DFT results

Crystal	Space group	Theory	Cell volume per atom [Å³ per atom]
triclinic AgGeSiP3	P1, No. 1	r²SCAN	20